1. InGaZnO₄ (amorphous, quench rate = 3 K/ps), O atom (bonded to 2 Ga and 1 Zn; 2.49 Å from the defect) at an O vacancy holding two H (charge +2; as one H on metal and a hydroxyl; the missing O was bonded to 3 Ga; nearest metals Ga at 1.6 Å, Ga at 2.1 Å, Ga at 2.7 Å, Ga at 2.9 Å and In at 3.4 Å): LAK on r²SCAN geometries (remark: such values missed their lab check; a learned potential made the glass; includes a lasting rearrangement of the glass) electric quadrupole coupling constant C_Q of the O-17 nucleus -4.09 MHz
2. alpha-quartz silicon dioxide (space group P3₂21), (Zr_Si–Hᵢ) defect complex, charge 0, spin 1/2, about C1 symmetry, nucleus: O with 2 Si at 1.61 to 1.62 Å, 3.47 Å from the atom with the most spin: HSE06 (remark: this charge is never the stable one) ¹⁷O A-tensor eigenvalue of smallest magnitude -45.3 MHz, intermediate-magnitude principal value of the ¹⁷O hyperfine tensor -45.4 MHz, principal component of A(¹⁷O) with the largest absolute value -51.6 MHz, core-polarisation term of the isotropic ¹⁷O HFCC 0.58 MHz
3. amorphous HfO2 with 6.7 F per nm², etch step *HfF5 + *O + HF(g) + H2O(g) → *HfF5-F + *O-H + H2O(g) (HF splitting its H-F bond over HfF5 and O, with H2O as the proton's relay), at a site where one Hf atom starts bonded to F at 1.89, F at 2.06, F at 2.09, F at 2.15, F at 2.16, O at 1.96 Å, 1.19 nm² cell: RPBE//r²SCAN+rVV10 (remark: not checked against measurements; one patch of a glass that a learned potential made; one site of one small amorphous model; the surface is metastable, as it has a lower form) total adsorption energy of both molecules before reaction, negative if bound -0.98 eV, ΔE_rxn (separated reactants → separated products) -0.18 eV, overall reaction energy at the most favorable site found, separated reactants to separated products -0.21 eV, E(adsorbed products) − E(separated reactants) -0.80 eV
4. the reaction AlHI* → AlI* + H* on Mo(110): rev-vdW-DF2 r(Al···H) of the scissile bond in the transition structure 1.91 angstrom, transition-state imaginary-mode wavenumber with immobile slab atoms, sign dropped 141 cm⁻¹, net QTAIM charge on the adsorbate in the transition state -0.31 e, ZPE correction to the forward barrier -0.03 eV